Formula	Space group	System	lab value	Theory	Remark	Result
Ag2CdSiSe3S	#8	-	-	DFT (r2SCAN)	-	K0 55 GPa
CaMgZnP2	#156	temperature: 300, mass of: Zn, mass: 24.3	-	Boltzmann equation in r2SCAN+rVV10, with Zn's mass set to 24.3	-	relative coherence contribution to the lattice thermal conductivity at room temperature (BTE, r2SCAN, one element's mass changed) 2.21 %; four-phonon scattering fraction for heat-carrying modes at room temperature from the Boltzmann transport equation with r2SCAN and an altered atomic mass for one element 6.1 %; phonon mean free path at 50% cumulative lattice thermal conductivity at room temperature (BTE, r2SCAN, one element's mass changed) 26.7 nm; BTE-calculated LTC along the a axis at room temperature using r2SCAN with one element assigned a different mass 8.04 W m⁻¹ K⁻¹; κl,b (300 K, BTE, r2SCAN, mass substitution on one element) 8.04 W m⁻¹ K⁻¹; r²SCAN Boltzmann transport lattice thermal conductivity κ_lat along c at room temperature with an artificial mass for one element 6.71 W m⁻¹ K⁻¹
Sc6OsSb2	P-62m	-	-	DFT (r2SCAN)	-	K0 83 GPa
HfZr3C4	Pm-3m	-	-	DFT (r2SCAN)	-	theoretical density 8.03 g/cm^3; decomposition energy ΔEd (compound minus competing phases) 4 meV/atom; crystal binding energy relative to isolated atoms 7.76 eV per atom; D(EF) 0.12 per eV per atom
ordered CdGeAs1.5P0.5	#5	temperature: 300, mass of: Ge, mass: 118.7	-	Boltzmann equation in r2SCAN+rVV10, with Ge's mass set to 118.7	-	r2SCAN Boltzmann-transport lattice thermal conductivity κ_lat at room temperature, averaged over x, y and z, with the mass of one element artificially changed 8.24 W m⁻¹ K⁻¹; lattice thermal conductivity along the most conductive direction at room temperature (BTE, r2SCAN, atomic mass of one element changed) 8.43 W m⁻¹ K⁻¹; lowest directional κL at room temperature (r2SCAN, phonon BTE, mass of one element altered) 7.96 W m⁻¹ K⁻¹; lattice thermal conductivity anisotropy κ_max/κ_min at room temperature with one element's mass changed (BTE, r2SCAN) 1.06; κ_lat (avg., isotopically pure, 300 K, r2SCAN-BTE, mass of one element modified) 8.38 W m⁻¹ K⁻¹; mean fractional linewidth ⟨Γ/ω⟩ at room temperature from the phonon BTE (r2SCAN, one element assigned a different mass) 1.20 %
ordered BeSiAs0.5P1.5	#5	-	-	Boltzmann equation in the hybrid HSE06	-	relative weight of the Wigner coherence term in κ_lat at room temperature (BTE with the HSE06 hybrid functional) 0.00 %; κph anisotropy ratio (max/min, 300 K, HSE06-BTE) 1.07; min. principal κL (300 K, BTE, HSE06) 88.00 W m⁻¹ K⁻¹; average phonon broadening relative to mode frequency at room temperature from the BTE with the HSE06 hybrid functional 0.20 %; average lattice thermal conductivity at room temperature (HSE06) 90.1 W m⁻¹ K⁻¹
AuSbS	#62	-	-	hybrid DFT (HSE06)	without spin-orbit coupling	calculated energy band gap 0.00 eV
CdGa4As4S	Cm	-	-	r2SCANh	-	E_f -0.53 eV per atom
ordered Hg0.5Cd0.5O	#12	-	-	DEVSIM, from AMSET on HSE06's bands	-	on-state current of the n-type transistor 631 μA/μm
ZnAlAsSe	#31	-	-	hybrid DFT (HSE06)	-	calculated energy band gap 2.42 eV
α-V2O5	#59	-	-	HSEsol	-	magnetic moment 0.00 μB/atom
As3Te2	#166	-	-	r2SCAN+rVV10	-	theoretical density 6.14 g/cm^3; decomposition energy ΔEd (compound minus competing phases) 72 meV/atom; crystal binding energy relative to isolated atoms 2.77 eV per atom; D(EF) 0.38 per eV per atom
CdBeSe2	#33	-	-	hybrid DFT (HSE06)	-	calculated minimum direct band gap 2.87 eV
Ba2Ag2HfSe5	C2/m	-	-	r2SCAN+rVV10	-	mean atomic volume 26.3 Å³ per atom
SiSe	Cmc21	-	-	G0W0@r2SCAN, with spin-orbit coupling where it matters, averaged at 300 K, over all directions	-	average electron effective mass me* from G0W0 0.405 m_e
Rh2Zn3	#83	-	-	DFT (r2SCAN)	-	magnetic moment 0.00 μB/atom
L21 Pd2ZrIn	-	-	band gap 0 eV (Heusler, a metal, no gap)	DFT (r2SCAN)	-	calculated energy band gap 0.00 eV
MnCoSi4	#87	-	-	DFT (r2SCAN)	-	mean atomic volume 12.8 Å³ per atom
TaGa3	I4/mmm	-	-	r2SCAN, from the Fermi surface	-	⟨ħω_p⟩ 2.38 eV
ScHfPd6	#194	-	-	DFT (r2SCAN)	-	calculated energy band gap 0.00 eV
PdIn2	Fm-3m	-	-	DFT (r2SCAN)	without scattering by electrons; metallic, and in good metals electrons carry most of the heat; the lattice part leaves out scattering by electrons, so may be too high	electron thermal conductivity ke at room temperature (WF law) 120.00 W m⁻¹ K⁻¹; κ_lat along the a axis at room temperature from the phonon Boltzmann equation in r2SCAN 3.97 W m⁻¹ K⁻¹; lattice contribution to the thermal conductivity along b at room temperature (Boltzmann transport, r2SCAN meta-GGA) 3.97 W m⁻¹ K⁻¹; lattice thermal conductivity along [001] at room temperature obtained by solving the BTE with r2SCAN force constants 3.97 W m⁻¹ K⁻¹; isotopically pure average lattice thermal conductivity at room temperature (r2SCAN, BTE) 3.98 W m⁻¹ K⁻¹; κL along the highest-κ direction at room temperature (r2SCAN, BTE) 3.97 W m⁻¹ K⁻¹
KNa2BaFeTi3Si4O18	#1	-	-	r2SCAN+U, with HSE06's ε∞	-	highest zone-centre phonon wavenumber with the longitudinal-optical (LO) correction 1074 cm^-1
Hg5Pb	Pmmn	(010) surface	-	r2SCAN+rVV10	-	specific surface energy 0.54 J m-2
rock-salt ScS	-	-	-	DFT (r2SCAN)	-	K0 107 GPa